Computed values

With WC, we obtain for silicon-site aluminum (next to 2 Ge and 2 Si) in Ge₇Si₃Sn₂ in Cm (Al doping level: 16.7%) a calculated gap between filled and empty levels of 0.000 eV.
With MS1, we obtain for CdHg₃Te₇Zn₃ in R3m a calculated gap between filled and empty levels of 0.000 eV.
With PBEsol, we obtain for a neutral Mo-on-Se antisite (site 3 of 5) in Mo4S2Se5Te in P3m1 (36-atom cell) (remark: doubtful: the moment doesn't fit the electron count, so bands are partly filled on this k-mesh) a calculated gap between filled and empty levels of 0.000 eV.
With HSE06, we obtain for niobium-site cobalt in Al₂CNb₃ in P4₁32 (substituted fraction x = 1/12) a calculated gap between filled and empty levels of 0.000 eV.
Calculations on lithium-site lead in As₂Cs₃Li₃ in R3̄m (substituted fraction x = 1/12) with DD-r2SCANH yield a calculated gap between filled and empty levels of 1.341 eV, a net spin moment of the cell of 1 μB and a largest spin moment on one atom of 0.190 μB.
With PBEsol, we obtain for silver-site platinum in AgGaMg₂Se₄ in I4̄2m (substituted fraction x = 1/8) a calculated gap between filled and empty levels of 0.218 eV.
With PBEsol, we obtain for N substituting for P (site 1 of 3) in Ga4P3As in Cc (1 in 12) a calculated gap between filled and empty levels of 0.000 eV.
With r2SCAN+SOC, we obtain for tungsten-site bromine in hexagonal Si₂W (substituted fraction x = 1/9) a calculated gap between filled and empty levels of 0.000 eV.
With HSE06, we obtain for a neutral silver antisite on the calcium site in Ag₃As₂Ca₃Sb in P31m (27 atoms/cell) a calculated gap between filled and empty levels of 0.000 eV.
With WC, we obtain for silicon-site antimony (next to 3 Ge and 1 Si) in GeSi in Amm2 (25% Sb doping, +1.5% biaxial strain in the (101̄0) plane) a calculated gap between filled and empty levels of 0.000 eV.
Calculations on niobium-site indium in fergusonite LaNbO₄ in C2/c (substituted fraction x = 1/4) with r2SCAN50 yield a calculated gap between filled and empty levels of 6.174 eV, a net spin moment of the cell of 2 μB and a largest spin moment on one atom of 0.886 μB.
With DD-r2SCANH, we obtain for Ge substituting for N in Zr2N2Se in P63/mmc (1 in 16) a calculated gap between filled and empty levels of 0.445 eV, a net spin moment of the cell of 1 μB and a largest spin moment on one atom of 0.202 μB.
Calculations on Ge substituting for Ga (site 2 of 2) in In2Ga3Sb5 in F222 (1 in 9) with HSE06 yield a calculated gap between filled and empty levels of 0.000 eV.
Calculations on FeRh₂Se₄ in P1̄ with r2SCAN+rVV10 yield a calculated gap between filled and empty levels of 0.077 eV.
With LDA, we obtain for a neutral gallium vacancy (site 3 of 5) in Ga₅In₃Se₈ in P3m1 (64 atoms/cell) a calculated gap between filled and empty levels of 0.000 eV.
With optB88-vdW, we obtain for Cd3HgSeTe3 in P1 a calculated gap between filled and empty levels of 0.000 eV.